First-principles data

HSE run on CrHfF6 (space group No. 139), opposite spins on successive (101) layers (remark: doubtful: it includes the strain energy of another functional's geometry) finished: energy referenced to the state obtained from a ferromagnetic (FM) initial guess = -2.74 meV per Cr atom
AM05 run on Rb2CrCl2Br2 (space group No. 139), spin polarization neglected (remark: doubtful: it includes the strain energy of another functional's geometry) finished: energy referenced to the state obtained from a ferromagnetic (FM) initial guess = 2052 meV per Cr atom
LAK run on Rb2AgCrI6 (space group P-3m1), no spin (remark: doubtful: it includes the strain energy of another functional's geometry) finished: energy referenced to the state obtained from a ferromagnetic (FM) initial guess = 3249 meV per Cr atom
WC run on beta-chromium orthophosphate, opposite spins on successive (010) layers (remark: doubtful: it includes the strain energy of another functional's geometry) finished: energy referenced to the state obtained from a ferromagnetic (FM) initial guess = -6.58 meV per Cr atom